Simulation summary

Task: estimate the r2SCAN result for an O atom (bonded to 3 In; 3.32 Å from the defect) at interstitial H (charge -1; as H on metal; nearest metals Ga at 1.6 Å, In at 2.9 Å, Zn at 2.9 Å, In at 3.1 Å and Zn at 3.1 Å) in amorphous InGaZnO4 of low density (4.75 g/cm³) (remark: not checked against measurements; a learned potential made the glass; the structure isn't a minimum in HSE06; usually not the lowest form at this charge; includes a lasting rearrangement of the glass; without the cell's charged background, about 0.2 eV higher per unit of positive charge; with the core hole its sign may differ).
Answer: O 1s XPS binding energy shift (initial-state approximation) referenced to the mean of all O sites in the defect-free film -0.40 eV and initial-state ΔBE(O 1s) vs. the same atom without the defect -0.10 eV